Calculated properties

Q: What does GGA-PBEsol give for a freestanding sheet of NdLaSe$_{6}$ (remark: doubtful)?
A: The mean density of states in a window of roughly ±0.2 eV centred on E$_{F}$ is 0.571 states/eV per atom and the spin polarization near E$_{F}$ is 68.63 %.

Q: What does MS2 give for VMnAs (space group P4/nmm) (+2.25% biaxial strain in the (100) plane) (remark: doubtful: the cells may differ in a second way, such as a distortion that only some of them made, so their differences needn't come from the stated change)?
A: The mean density of states in a window of roughly ±0.2 eV centred on E$_{F}$ is 0.770 states/eV per atom, the spin polarization near E$_{F}$ is 10.63 % and the maximum spin magnetic moment on a single atom is 3.229 μB.

Q: What does GGA-PBE give for Hf$_{2}$Ti$_{3}$B$_{2}$C$_{3}$ (space group Cm) (+1% biaxial strain in the (010) plane)?
A: The mean density of states in a window of roughly ±0.2 eV centred on E$_{F}$ is 0.312 states/eV per atom, the strain energy per atom is 3.163 meV/atom and the average in-plane stress (tensile positive) is 4.690 GPa.

Task: estimate the GGA-PBEsol result for PtPdNi$_{2}$Ge$_{4}$ (space group Pm) (-3.6% uniaxial strain along [010]).
Answer: mean density of states in a window of roughly ±0.2 eV centred on E$_{F}$ 0.330 states/eV per atom and uniaxial stress (+ tensile, − compressive) -2.771 GPa

Q: What does r²SCAN give for ordered Hf$_{0.25}$Ti$_{0.75}$Si (space group Pmmm) (at 5 GPa)?
A: The mean density of states in a window of roughly ±0.2 eV centred on E$_{F}$ is 0.462 states/eV per atom.

Q: What does GGA-PBE give for AlB2-type HfB2 (space group P6/mmm)?
A: The mean density of states in a window of roughly ±0.2 eV centred on E$_{F}$ is 0.102 states/eV per atom, the isotropic shear modulus μ (Hill approximation) is 243.1 GPa, the Young's modulus E in the Hill approximation is 552.5 GPa, the elastic stiffness c11 is 598.0 GPa, the elastic stiffness c12 is 69.55 GPa and the elastic stiffness c13 is 124.6 GPa.
Experiment gives it a shear modulus of 236 GPa (hexagonal, average shear modulus) and a Young's modulus of 500 GPa (298 K).

Q: What does GGA-PBEsol give for ScTaV$_{2}$Re$_{2}$ (space group Imm2) (+2.25% shear strain between [001] and [010])?
A: The mean density of states in a window of roughly ±0.2 eV centred on E$_{F}$ is 0.461 states/eV per atom, the strain energy per atom is 2.337 meV/atom and the stress in shear is 2.091 GPa.

Q: What does r²SCAN give for Li$_{2}$RhIn (space group F$\bar{4}$3m)?
A: The mean density of states in a window of roughly ±0.2 eV centred on E$_{F}$ is 0.341 states/eV per atom and the Fermi-surface average of v$_{F}$ is 7.915 10⁵ m/s.

Task: estimate the LDA result for Y$_{3}$Si$_{2}$I (space group P$\bar{3}$m1).
Answer: mean density of states in a window of roughly ±0.2 eV centred on E$_{F}$ 0.331 states/eV per atom

Task: estimate the GGA-PBE result for Sb$_{2}$Fe$_{2}$P$_{3}$Cl$_{3}$ (space group Pmm2).
Answer: mean density of states in a window of roughly ±0.2 eV centred on E$_{F}$ 0.591 states/eV per atom, spin polarization near E$_{F}$ -31.87 % and maximum spin magnetic moment on a single atom 2.775 μB

Task: estimate the GGA-PBE result for B2 MgAg (space group Pm-3m) (at 4 GPa).
Answer: mean density of states in a window of roughly ±0.2 eV centred on E$_{F}$ 0.284 states/eV per atom and Fermi-surface average of v$_{F}$ 12.88 10⁵ m/s

Q: What does LDA give for Si$_{5}$C$_{3}$Ge$_{2}$ (space group I$\bar{4}$m2) (+1.5% biaxial strain in the (001) plane)?
A: The mean density of states in a window of roughly ±0.2 eV centred on E$_{F}$ is 0.156 states/eV per atom.

Task: estimate the GGA-PBEsol result for NbPS (space group Immm).
Answer: mean density of states in a window of roughly ±0.2 eV centred on E$_{F}$ 0.598 states/eV per atom

Task: estimate the GGA-PBE result for SnSi2Ge3 (space group P3m1) (+1% biaxial strain in the (0001) plane).
Answer: mean density of states in a window of roughly ±0.2 eV centred on E$_{F}$ 0.042 states/eV per atom

Task: estimate the GGA-PBEsol result for Ru$_{2}$NiCu$_{2}$ (space group Immm).
Answer: mean density of states in a window of roughly ±0.2 eV centred on E$_{F}$ 0.743 states/eV per atom

Q: What does LDA (VWN) give for MnSSe (space group P2/m)?
A: The mean density of states in a window of roughly ±0.2 eV centred on E$_{F}$ is 0.605 states/eV per atom, the spin polarization near E$_{F}$ is -25.22 % and the maximum spin magnetic moment on a single atom is 2.623 μB.